Simulation summary

| formula | symmetry | method | remark | ΔH$_{f}$ [eV per atom] |
|---|---|---|---|---|
| half-Heusler CuMgSb | F$\bar{4}$3m, #216 | DFT (PBEsol) | - | -0.3 |
| Ta$_{2}$VN$_{3}$ | P$\bar{6}$2c, #190 | LAK | - | -1.2 |
| PtSi$_{4}$C$_{4}$Sn | P3m1, #156 | optB88-vdW | doubtful: it includes the strain energy of another functional's geometry | 0.0 |
| Cd$_{6}$S$_{5}$Se | C222, #21 | r2SCAN+rVV10 | doubtful: it includes the strain energy of another functional's geometry | -0.8 |
| BiTlF$_{6}$ | R$\bar{3}$, #148 | r2SCAN meta-GGA | doubtful: it relaxed to a cell whose proportions differ from the given one's by over 8% | -2.2 |
| Ni$_{3}$PdZn$_{4}$As$_{4}$ | P$\bar{4}$3m, #215 | DFT-LDA | - | -0.3 |
| Mg$_{6}$HgO$_{7}$ | R$\bar{3}$m, #166 | DFT (PBEsol) | - | -2.4 |
| IrRu$_{3}$ | Pm$\bar{3}$m, #221 | HSE06 hybrid DFT | doubtful: it includes the strain energy of another functional's geometry | 0.0 |
| HgMg4S2Te3 | R3m | MACE-MPA-0 (machine-learned potential) | - | -0.9 |
| NiPt$_{5}$Co$_{2}$ | I4/mmm, #139 | vdW-DF-cx | doubtful: it includes the strain energy of another functional's geometry | 0.0 |
| CaInAlGe$_{2}$ | P3m1, #156 | PET-OMAD-S (machine-learned potential) | - | -0.3 |
| CuHg$_{2}$InSe$_{4}$ | Cm, #8 | MACE-MPA-0 (machine-learned potential) | - | -0.3 |
| BaLuCuSe3 | Cmcm | HSE06 hybrid DFT | - | -1.8 |
| In$_{4}$GaP$_{5}$ | I$\bar{4}$, #82 | PET-MAD-S 1.6 (machine-learned potential) | - | -0.4 |
| CoAg2SnTe4 | I-42m | MS0 | not the ground state; doubtful: it includes the strain energy of another functional's geometry | -0.2 |
| Y$_{2}$PdN$_{2}$ | I4/mmm, #139 | MACE-MPA-0 (machine-learned potential) | - | -1.3 |
| In$_{2}$Al$_{2}$N$_{3}$P | Pmm2, #25 | r2SCAN meta-GGA | - | -0.6 |
| IrSbP | P2$_{1}$/c, #14 | BEEF-vdW | - | -0.5 |
| Sn$_{2}$GeSi$_{9}$ | P3m1, #156 | SevenNet-l3i5 (machine-learned potential) | - | 0.1 |
| RbFeTe$_{2}$ | C2/c, #15 | DFT (PBEsol) | - | -0.4 |
| Pb4HgSSe4 | R3m | PET-OMat-S (machine-learned potential) | doubtful: it relaxed to a cell whose proportions differ from the given one's by over 8% | -0.4 |
| Cu$_{2}$HgGeS$_{3}$Te | Cm, #8 | HSE06 hybrid DFT | - | -0.3 |
| AgCuCdSnSe$_{4}$ | I$\bar{4}$, #82 | rev-vdW-DF2 | doubtful: it includes the strain energy of another functional's geometry | -0.3 |
| YBiV$_{2}$O$_{8}$ | I$\bar{4}$m2, #119 | r2SCAN+D3(BJ)-ATM | - | -2.7 |
| BaIrZnIn | R3m, #160 | vdW-DF3-opt2 | doubtful: it includes the strain energy of another functional's geometry | -0.3 |
| SrFe$_{2}$O$_{6}$ | P$\bar{3}$1m, #162 | TPSS | not the ground state; doubtful: it includes the strain energy of another functional's geometry | -1.6 |
| Zr$_{2}$NiAs$_{4}$ | P$\bar{4}$m2, #115 | DFT (PBEsol) | - | -0.9 |
| TaNb5N3 | Cm | r2SCAN+SOC | - | -1.1 |
| BaPdNiSi | R3m | BEEF-vdW | - | -0.5 |
| Cs$_{3}$Na$_{3}$P$_{2}$ | R$\bar{3}$m, #166 | PBEsol+D3 | - | -0.4 |
| Hf$_{5}$C$_{2}$Ge$_{2}$Sn | R3m, #160 | PET-MAD-S 1.6 (machine-learned potential) | - | -0.1 |
| Ta$_{3}$RuN$_{4}$ | P$\bar{3}$m1, #164 | DFT (PBEsol) | - | -0.8 |